ScGaAl₄N₆ in Cm | DFT-PBE | mean distance from the Sc site to its 4 nearest neighbours: 2.071 Å
AlB₂P₂Sb in P3m1 | DFT-PBE (remark: without LO-TO splitting) | highest zone-center phonon frequency: 693 cm⁻¹
LuScMn₂O₆ in P-3m1 | DFT (LDA) | net magnetic moment: 0.74 μB per atom
Ti₂Al₃C₄ in P6₃/mmc, +0.5% biaxial strain in the (11-20) plane | DFT-PBE | strain normal to the (11-20) plane: -0.274 %
NaCl-type hafnium(IV) carbide | DFT (LDA) | bulk modulus: 269 GPa [measured: bulk modulus = 241 GPa (298 K)]
cadmium selenate in Cmcm | DFT-r2SCAN | lowest optical phonon at the zone centre (negative if imaginary): 56.19 cm⁻¹
ordered HfSe₁.₅Te₀.₅ in P2₁/m | MACE-MPA-0+D3(BJ) (machine-learned potential) | bulk modulus: 27 GPa
La₂ScTiO₆ in P4/mmm | DFT-PBE (remark: doubtful: it includes the strain energy of another functional's geometry) | formation energy: -3.35 eV per atom
Cr4MnIn in P63mc | DFT-PBE | formation energy: 0.31 eV per atom
Sc₄YN₅ in Immm | r²SCAN+rVV10 | computed band gap: 0.33 eV
TiSO₅ in Pnma, +4.5% shear strain between [100] and [001] | DFT-PBE (remark: doubtful) | hole mass (harmonic mean over directions): 1.658 m_e
Ge2Si in Imma, +1.5% shear strain between [001] and [100] | rev-vdW-DF2 | hole mass (harmonic mean over directions): 0.081 m_e | energy relative to the unstrained cell: 0.989 meV/atom | shear stress: 0.931 GPa
ordered NiGe₀.₂₅Si₀.₇₅ in Pm, -1% uniaxial strain along [010] | DFT-PBEsol | volume: 12.1 Å³ per atom
ZrNb3O8 in Pmm2 | DFT-PBEsol (remark: doubtful: a missing or small moment may come from starting with too little spin, or none) | density of states within about 0.4 eV of the Fermi level: 0.272 states/eV per atom
ordered ZnSe₀.₅Te₀.₅ in P3m1 | DFT (LDA) | elastic Debye temperature: 252.6 K
tungsten(IV) oxide in Fm-3m | rev-vdW-DF2 | computed band gap: 0.00 eV
TiAlSb₂ in P-4m2 | TPSS (remark: doubtful: it includes the strain energy of another functional's geometry) | formation energy: 0.13 eV per atom
Ge₂InGaTe₅ in P3m1 | rev-vdW-DF2 | density of states within about 0.2 eV of the Fermi level: 0.339 states/eV per atom
ordered Sn₀.₂₅Ge₀.₇₅O in Pm | DFT-PBE | hole mass (harmonic mean over directions): 0.577 m_e
MnFePtNi in Pmmm | r²SCAN+rVV10 | net magnetic moment: 2.03 μB per atom
Mg4SSe3 in Pm, -2.4% uniaxial strain along [001] | vdW-DF-cx | volume: 25.9 Å³ per atom
ordered W₀.₅Mo₀.₅O₃ in I4/mmm, at 7.5 GPa | DFT-PBEsol | volume: 13.3 Å³ per atom
ScInO₃ in P6₃/mmc, -3% biaxial strain in the (10-10) plane | DFT-PBEsol | lattice constant c: 12.16 Å | density: 5.565 g/cm³ | mean distance to the nearest neighbour: 2.053 Å | shortest distance from In to its first shell of neighbours: 2.184 Å | longest distance from In to its first shell of neighbours: 2.263 Å | strain normal to the (10-10) plane: 3.097 %
ThHf2O6 in C2/m | MACE-MPA-0 (machine-learned potential) | bulk modulus: 134 GPa
titanium disulphide in P-3m1 | GFN1-xTB (tight binding) (remark: doubtful: it relaxed to a cell whose proportions differ from the given one's by over 8%) | lowest optical phonon at the zone centre (negative if imaginary): 223.4 cm⁻¹
ordered Cd₀.₅Zn₀.₅Ga₂O₄ in F-43m | GFN1-xTB (tight binding) | shear modulus (Hill average): 30.25 GPa | Young's modulus (Hill average): 81.34 GPa | elastic constant C11: 111.8 GPa | elastic constant C12: 74.94 GPa | elastic constant C44: 42.12 GPa | Poisson's ratio (Hill average): 0.345
ordered Nb₀.₅Ta₀.₅MoS₄ in Imm2 | PBE+D3(BJ) | density of states within about 0.4 eV of the Fermi level: 0.345 states/eV per atom
ordered PbS₀.₅Se₀.₅, 2D form, +2% uniaxial strain in its plane, at right angles to a shortest lattice vector, other dimensions held | DFT-r2SCAN | energy relative to the unstrained cell: 1.691 meV/atom | uniaxial stress, positive in tension: 0.553 N/m
BaSeS in Cc | DFT (LDA) | bulk modulus: 42 GPa
ordered Sn₀.₂Ge₀.₄Si₀.₄ in Cm, +1.5% biaxial strain in the (001) plane | HSE06@PBE | computed smallest direct gap: 1.063 eV
CsCl-type ruthenium monoaluminide, +1.2% uniaxial strain along [110] | PET-MAD-S 1.6 (machine-learned potential) (remark: without LO-TO splitting) | highest zone-center phonon frequency: 327 cm⁻¹
ZrSi₅N₈ in I-4 | rev-vdW-DF2 (remark: doubtful: it includes the strain energy of another functional's geometry) | formation energy: -1.09 eV per atom